DFT results

crystal, symmetry, method, computed band gap [eV]
Mo2Be3B2, Cmmm, r²SCAN, 0.0
Bi6IrO12, R-3, r²SCAN, 0.6
palladium(II) nitrate, P21/c, HSE06, 3.5
KSrBiHfO6, F-43m, HSE06, 3.2